Computed values

Formula  Symmetry  System  experiment  Method  Remark  Result
Sn3SiO8  #65  -  -  GGA-PBE  -  electron effective mass 0.20 electron masses
CaF2-type CoSi2  -  under biaxial strain of -1.5% in the (001) plane  -  GGA-PBE  without LO-TO splitting  highest zone-center phonon 342 cm⁻¹
TaSnSe4  -  two-dimensional crystal  -  GGA-PBE  -  density of states within about 0.2 eV of the Fermi level 0.419 states/eV per atom
W2MoN3  #38  under biaxial strain of -1.5% in the (010) plane  -  GGA-PBE  -  density of states within about 0.2 eV of the Fermi level 0.513 states/eV per atom; mean in-plane stress, positive in tension -11.90 GPa
Cs2LiGaCl6  #225  -  -  GGA-PBEsol  doubtful  hole mass (harmonic mean over directions) 1.319 m_e
defect chalcopyrite ZnIn2Se4  -  under biaxial strain of +1% in the (001) plane  unstrained ZnIn2Se4 (thiogallate, I-4): smallest direct gap = 1.82 eV (300 K, optical)  HSE06@PBE  -  calculated smallest direct gap 1.713 eV
CsLiNb2S6  #155  -  -  MACE-MPA-0 (machine-learned potential)  -  lowest optical phonon at the zone centre (negative if imaginary) -153.1 cm⁻¹
CdHgSSe  #160  under biaxial strain of -1% in the (0001) plane  -  GGA-PBEsol  without LO-TO splitting  highest zone-center phonon 261 cm⁻¹